Relaxed structures from a DFT study of the aqueous oxidation of the Ge-Si bond of GeHF2-SiH3 (a cluster model of SiGe) by HO2⁻; 3 further explicit waters, multistep oxidation

They can include metastable forms and fragments. Learned potentials proposed many of the starting structures.

An intermediate (2 F, 1 Ge, 11 H, 5 O and 1 Si atoms, charge -1, singlet), relaxed in B3LYP-D4 in a continuum of water:
20
pbc="F F F"
F 0.601 -0.644 -3.779
Ge -0.19 -0.265 -2.145
F -0.242 -2.062 -1.603
Si 1.725 1.405 -0.933
O 0.701 0.911 0.384
O 1.035 1.496 1.703
O -2.243 -1.558 1.946
O -2.166 0.942 0.65
O 0.351 -1.851 1.073
H -1.68 -0.228 -2.686
H 2.637 2.23 -0.053
H 1.221 2.398 -1.911
H 2.659 0.424 -1.536
H 1.881 1.962 1.53
H -2.247 -1.481 2.912
H -1.298 -1.729 1.707
H -1.202 1.001 0.505
H -2.274 0.09 1.127
H 0.173 -2.138 0.154
H 0.56 -0.902 0.956
